Q: What does r2SCAN give for an O atom (bonded to 4 In; 3.62 Å from the defect) at interstitial H (charge -1; as H on metal; nearest metals In at 1.9 Å, In at 2.1 Å, In at 2.9 Å, In at 3.3 Å and In at 3.4 Å) in glassy In2O3 (remark: such values missed their lab check; a learned potential made the glass; usually not the lowest form at this charge)?
A: The ¹⁷O quadrupole coupling C_Q (eQV_zz/h) is 2.88 MHz and the asymmetry parameter of the nuclear quadrupole interaction is 0.64.

Task: estimate the LC-ωPBE-D3(BJ)/SMD//B3LYP-D4 with no outer waters result for the aqueous conversion of [ReO3(C2HO4)(H2O)2] (distorted octahedral, singlet, ligand bound by 1 carboxyl O, protonated at carboxyl O) to [ReO3(C2HO4)(H2O)] (octahedral, singlet, ligand bound by 2 carboxyl O, protonated at carboxyl O) (balanced by liquid water; ligand, in any protonation state: oxalate) (remark: not checked against measurements).
Answer: ΔG° at 25 °C -16.0 kJ/mol

Task: estimate the harmonic transition-state theory on r²SCAN+rVV10//rev-vdW-DF2 result for B–hfac bond cleavage on Ir(100) (BOC(CF3)(CHC(CF3)(O))* → hfac* + B*) (hfac: hexafluoroacetylacetonate) (remark: the same calculation in rev-vdW-DF2 missed its lab check on barriers).
Answer: log10 k_fwd (s⁻¹) at 200 °C 1.3, log10 k_fwd (s⁻¹) at 300 °C 3.3, log10 k_fwd (s⁻¹) at 400 °C 4.7 and log10(k_rev/s⁻¹) at 300 °C, per site at unit coverages 2.2

Q: What does r²SCAN+rVV10 give for the (0001) surface of α (corundum, R-3c) Ga2O3 (bare, lowest termination found) (remark: not checked against measurements)?
A: The Es is 1.50 J/m2.

Task: estimate the r²SCAN with semicore states result for an O atom (bonded to 3 Ga at 1.85 to 2.05 Å) in a-InGaO (In:Ga = 1:1) (quenched, defect-free, sample ID 7) (remark: such values missed their lab check; a learned potential made the glass).
Answer: ¹⁷O quadrupole coupling C_Q (eQV_zz/h) 5.19 MHz

Task: estimate the ωB97M-V//ωB97X-D3(BJ) result for an intermediate of the gas-phase ligand exchange SnCl2 + AlI3 → SnClI + AlClI2 (singlet, with both the old and the new bonds) (remark: not checked against measurements).
Answer: H(298 K) − ΣH(free reactants, 298 K) -121.4 kJ/mol

Task: estimate the TASK on r²SCAN+rVV10 geometries result for a short-circuited TiN(111)/Hf0.5Zr0.5O2(001)/TiN(111) capacitor with a polar Pca2_1 film and N-terminated electrodes (8 cation layers thick, ordered alloy, rock-salt TiN strained to match the film, abrupt interfaces, single domain, polarization referenced to cubic fluorite, 1/2 extra O per outermost cation at the top interface, polarization pointing away from that interface) (remark: the same calculation in HSE06 missed its lab check; an electrode reconstructed).
Answer: n-type Schottky barrier with polarisation pointing away from the interface 3.65 eV, Φn (P pointing toward the interface) 4.95 eV, hole Schottky barrier height with polarization pointing away from the interface 1.73 eV and Φp (P pointing toward the interface) 0.43 eV

Q: What does r2SCAN give for HfO2 in the centrosymmetric orthorhombic Pbcn structure with scandium substituting for 3.12% of the cations and hydrogen for 1.56% of the anions (σ = 0, single SQS configuration, Hf31ScO63H) (remark: not checked against measurements)?
A: The ΔE relative to the polar Pca2_1 phase is 28.5 meV per formula unit.

Task: estimate the RPBE on rescaled r²SCAN geometries result for an isolated [2-1-10] nanowire with a diameter of 1.17 nm, made of VSi2 (vanadium silicide) (P6222, no. 180) (modeled as a periodic V13Si26 cell of 39 atoms) (remark: partly reconstructed from the ideal cut).
Answer: maximum atomic magnetic moment 1.54 μ_B, lowest signed atom-resolved magnetic moment (positive along the largest moment) -0.10 μ_B and net total of the atom-resolved magnetic moments (39-atom cell) 1.46 μ_B

Task: estimate the r²SCAN on r²SCAN+rVV10 geometries result for 2H-MoSe2 (P63/mmc) substitutionally doped with iodine to 3.2×10²⁰ cm⁻³ (1% of the selenium sites) (bulk layered compound, periodic impurities in the neutral charge state, lattice vectors from r2SCAN+rVV10 before doping, SOC off) (remark: not checked against measurements).
Answer: EC at 0.25 of K→H minus E_CBM (undoped host) 0.179 eV, change on doping in the energy of the conduction valley at 0.25 of the way from K to H relative to the band edge 0.066 eV, energy of the K valence-band valley below the valence-band maximum in the undoped host 0.323 eV and doping-induced change in the K valence valley depth beneath the valence band top -0.008 eV

Q: What does PBEsol give for HfO2 (polar orthorhombic, No. 29) doped with Ba and Mo on 6.25% and 6.25% of the cation sites respectively (stress-free, one Hf28Ba2Mo2O64 SQS, most favourable unconstrained ferroelectric reversal path identified in a cell of 32 f.u.) (remark: not checked against measurements; the saddle is unconfirmed)?
A: The energy barrier to polarisation reversal, ΔEb is 6.7 meV per formula unit.

Task: estimate the HSE06 result for a Si dangling-bond site backed by three N and substituted with As, near the interface of Si3N4 on the polar orientations of GaN (5.1 Å inside the a-Si3N4 layer, measured from interface 2 with the N-face (000-1) of GaN) (remark: one site in one model; one charge is only metastable; this method missed its lab check).
Answer: trap energy ET − EV for the -1/-2 transition, with respect to the GaN valence band 3.31 eV

Q: What does r2SCAN give for a Ga atom (bonded to 4 O; 2.88 Å from the defect) at an O vacancy (charge 0; the missing O was bonded to 2 Ga and 1 Zn; nearest metals Ga at 1.5 Å, Ga at 1.5 Å, Zn at 2.0 Å, Ga at 2.9 Å and Zn at 3.5 Å) in amorphous In-Ga-Zn oxide (In:Ga:Zn = 1:3:2) (remark: such values missed their lab check; a learned potential made the glass)?
A: The NQCC C_Q for Ga-71 is 23.7 MHz and the asymmetry parameter of the nuclear quadrupole interaction is 0.67.

Task: estimate the RPBE at r²SCAN's lattice result for the Al_Si–N_O complex in HfSiO4 (I41/amd, no. 141) (defect charge +3, C1 point symmetry).
Answer: N-O bond distance at the defect site 1.176 Å

Q: What does r²SCAN+rVV10 + transition-state theory with a kT/h prefactor give for an As dangling bond on an As–As pair whose other back-bonds go to two Ga, near the Al₂O₃/As-terminated GaAs(001) interface (1.2 Å into the GaAs from interface 1, the upper As-terminated (001) face of GaAs against Al2O3, total charge 0, reaction: among the atoms of As• + HCl, a step that breaks Cl-H and forms As-H) (remark: one path at one site in one model; a more direct path may be much lower; not checked against measurements)?
A: The log10 of the backward rate constant in s⁻¹, including ZPE correction, at 125 °C is -9.4 and the log10 of the backward rate constant in s⁻¹, including ZPE correction, at 400 °C is -0.1.

Q: What does ωB97M-V//r²SCAN+rVV10 with a CCSD(T) cluster correction give for the reaction GeH3SiH3(g) + H* → GeH3* + SiH4(g) (exchange with a surface group; the molecule's Ge atom gives one of its own H atoms to the leaving group, and takes the surface's) at a surface Ge atom on hydrogen-terminated Ge(110) surface (1.36 nm² simulation cell) (remark: not checked against measurements)?
A: The adsorption energy before reaction, E(adsorbed) − E(separated) is -0.31 eV, the reaction energy from separated reactants to separated products is -0.43 eV, the E(adsorbed products) − E(separated reactants), before desorption is -0.62 eV and the desorption energy of the gaseous product is 0.18 eV.

Q: What does r²SCAN ΔSCF on r²SCAN+rVV10 geometries give for a surface Si atom (bonded to 4 Ni and Si, and to C of the adsorbate; level with the adsorbate-free surface's top heavy atom; one of 2 alike) beside intact adsorbed pyrrole on NiSi(010) (clean surface, Pnma indexing, b = shortest axis) (coverage 0.89 × 10¹⁴ cm⁻²) (remark: its lab check passed, but had no case like this; the thin slab distorts; the surface is metastable, as it has a lower form)?
A: The Si 2p3/2 core-level binding energy relative to EF (calibrated against one experimental peak) is 99.27 eV, the Si 2p3/2 binding energy shift relative to the substrate peak is -0.30 eV, the initial-state term of ΔEB(Si 2p3/2) relative to the substrate line is -0.41 eV and the relaxation contribution to the Si 2p3/2 chemical shift with respect to the substrate peak is 0.11 eV.

Task: estimate the r²SCAN on r²SCAN+rVV10 geometries result for 2H-MoS2 (P63/mmc) substitutionally doped with rhenium to 7.7×10²⁰ cm⁻³ (4.17% of the molybdenum sites) (bulk layered compound, periodic impurities in the neutral charge state, lattice vectors from r2SCAN+rVV10 before doping, SOC off) (remark: the same calculation in HSE06 missed its lab check; the sampled k-points may miss some valleys).
Answer: conductivity effective mass of the undoped host with an equal electron concentration in jellium 0.708 mₑ and unscreened ωp of the jellium-compensated pristine host at equal electron concentration 1.22 eV

Task: estimate the HSE06 result for K incorporated on the Zn sublattice in ordered inverse spinel zinc orthostannate (P4$_{1}$22, no. 91) (substitutional on Wyckoff site 4c, surrounded by 4 oxygen atoms at a mean 1.99 Å, atoms taken from and returned to the pure elements) (remark: a lower state may be missing; not checked against measurements).
Answer: midgap formation energy 2.56 eV, equilibrium charge state for a mid-gap Fermi level -1 e, E_form at the VBM (q = +1) 2.98 eV, E_form at the VBM (q = 0) 3.54 eV and E_form at the VBM (q = -1) 4.21 eV

Task: estimate the r²SCAN+rVV10 result for Pb single atom on defective free-standing 1H-MoSe2 monolayer with a four-atom vacancy (1 Mo + 3 neighbouring Se) cut from the upper side (adsorption minimum, atom coming from beneath the sheet).
Answer: Bader charge of Pb 0.58 e, μ_Pb (Hirshfeld) 0.21 μ_B, N↑ − N↓ 2 μ_B and closest Pb–Mo distance 3.02 Å

Q: What does ωB97X-D3(BJ) give for gaseous ScH(NEtMe)2⁻ (doublet, anion of: bis(ethylmethylamido)hydridoscandium)?
A: The zero-point vibrational energy is 6.074 eV.

Q: What does HSE06 give for the Ge_Al–O_i complex in alpha-Al2O3 (charge 0, spin 1/2, about C1 symmetry, nucleus: Ge with 6 O at 1.83 to 2.03 Å, part of the defect, 2.77 Å from the atom with the most spin) (remark: this charge is never the stable one)?
A: The ⁷³Ge NQCC (eQV_zz/h) is 32.0 MHz, the nuclear quadrupole coupling asymmetry η is 0.84, the spin-up minus spin-down electron count in the atom's Voronoi cell is -0.006 electrons, the integrated s spin density inside the atomic PAW sphere is -0.003 electrons, the integrated p spin density inside the atomic PAW sphere is -0.004 electrons and the Nd↑ − Nd↓ in the atom's PAW sphere is -0.001 electrons.

Q: What does PBEsol ΔSCF on r²SCAN+rVV10 geometries give for a Zr atom (in C6H16N2Zr; bonded to 2 N, and to 3 O of the surface) of the adsorbed product of the step O-H* + O-Zr(NEtMe)3* → (O)2Zr(NEtMe)2* + HNEtMe (earlier: Zr(NEtMe)4 binds at O-H and loses NEtMe as HNEtMe) on hexagonal La2O3(0001) hydroxylated to 10.0 OH groups/nm² (coverage 0.83 × 10¹⁴ cm⁻²) (remark: its lab check passed, but had no case like this; one of several forms of this termination; the surface is metastable, as it has a lower form; its calibration, in a metal, may not carry over; the product may have lower forms; a little less sure, as it converged slowly; less sure for a transition metal in a compound)?
A: The EB(Zr 3d5/2) (adsorbate-free surface E_vac = 0, calibrated to one experimental line) is 183.41 eV.

Q: What does r²SCAN with semicore states give for a Ga atom (bonded to 4 O at 1.86 to 1.89 Å) in a-GaZnO (Ga:Zn = 1:1) (quenched, defect-free, sample ID 5) (remark: such values missed their lab check; a learned potential made the glass; the sign means little, as η is near 1)?
A: The NQCC C_Q for Ga-71 is 14.1 MHz.

Q: What does HSE06 on r²SCAN geometries give for an O atom (neighbours Ga at 1.81 Å (which has 4 O), Zn at 1.90 Å (4 O), Zn at 1.90 Å (4 O); 3.13 Å from the defect) at an O vacancy (charge +2; the missing O was bonded to 2 Ga and 2 Zn; nearest metals Ga at 2.1 Å, Zn at 2.2 Å, Ga at 2.4 Å, Ga at 3.5 Å and Zn at 3.5 Å) in a-GaZnO (Ga:Zn = 2:1) (remark: such values missed their lab check; a learned potential made the glass; includes a lasting rearrangement of the glass)?
A: The ¹⁷O quadrupole coupling C_Q (eQV_zz/h) is 4.15 MHz and the asymmetry parameter of the nuclear quadrupole interaction is 0.51.

Q: What does DD-PBE0 on r²SCAN geometries give for a single Rh interstitial in a-C:H with 36% H content (q = 0, mean over supercells) (remark: not checked against measurements; the glass is a bond-switching model)?
A: The activation barrier for moving 10 Å from the ground-state site is 2.56 eV.

Task: estimate the HSE06 ΔSCF on r²SCAN+rVV10 geometries result for an O atom (in C4H12NO3Si; bonded to O and C) of the adsorbed product of the step O-SiMe2(NMe2)* + O3 → O-SiMe(NMe2)(OOOMe)* (earlier: SiMe2(NMe2)2 binds at O-H and loses NMe2 as HNMe2) on (101) face of alpha-cristobalite SiO2 carrying 4.9 hydroxyls per square nanometre as single silanols (coverage 0.61 × 10¹⁴ cm⁻²) (remark: its lab check passed, but had no case like this; the product may have lower forms; less sure, as electrons probably drifted into a level that the hole pulls down).
Answer: EB(O 1s) (adsorbate-free surface E_vac = 0, calibrated to one experimental line) 539.56 eV and O 1s binding energy shift relative to the substrate peak 1.61 eV

Q: What does r²SCAN with semicore states give for an In atom (bonded to 6 O at 2.08 to 2.28 Å) in amorphous In-Ga-Zn oxide (In:Ga:Zn = 2:1:1) (defect-free, quenched sample 8) (remark: such values missed their lab check, which had only other elements; a learned potential made the glass)?
A: The ¹¹⁵In quadrupolar coupling constant C_Q is 107 MHz.

Task: estimate the r²SCAN with HSE06 band edges result for Rh_Al in luzonite-type Ga3AlAs4 (ordered compound, μi set to the pure elements) (remark: not checked against measurements).
Answer: midgap formation energy 2.28 eV and equilibrium charge state for a mid-gap Fermi level -1 e

Q: What does r2SCAN give for V_O with added N near the a-Al2O3/a-InGa3Zn2O8 interface (z = 2.6 Å into amorphous InGa3Zn2O8, with z = 0 at interface 1) (remark: one site in one model; includes a wider rearrangement of the stack; a lower structure may be missing; its depth differs with its charge; not checked against measurements)?
A: The binding energy of N relative to a free N atom (positive if bound), charge state +2 before and after binding is 1.72 eV.

Task: estimate the r²SCAN+rVV10 result for a shorted capacitor of wurtzite Zn0.67Mg0.33O (0001) between B-ended ZrB2(0001) electrodes (8 cation planes thick, ordered alloy with zigzag chains of the rarer cation, AlB2-type ZrB2 strained to fit the film, abrupt single-domain model, at the interface that the polarization points toward) (remark: not checked against measurements).
Answer: interfacial separation (outermost film cations to first electrode plane) 2.25 Å, Δz_buckling (first electrode layer) 0.06 Å, Q_Bader/A of the electrode's nearer half -3.01 e/nm², mean O Bader charge (outermost O sites of the film) -1.40 e and maximum O–cation rumpling at the film's termination (positive for O outward) -0.69 Å

Task: estimate the HSE06 result for Pd_Y in YAG (Y3Al5O12).
Answer: shortest Pd–O bond length, q = -1 1.99 Å, Δr(Pd) from the lattice site, q = -1 0.98 Å, shortest Pd–O bond length, q = -2 2.18 Å, Δr(Pd) from the lattice site, q = -2 0.73 Å, shortest Pd–O bond length, q = -3 2.28 Å and Δr(Pd) from the lattice site, q = -3 0.69 Å